First-principles data

[r²SCAN] hexagonal Al1 Co1 U1 (P-62m): mean atomic volume = 16.8 Å³ per atom